SCAN+rVV10 predicts that HfZrIr6Ge8 (Cm, #8) (remark: doubtful: it includes the strain energy of another functional's geometry) has a ΔH_mix relative to ZrIr3Ge4 (Pm) and HfIr3Ge4 (Pm) of 0.288 meV atom⁻¹.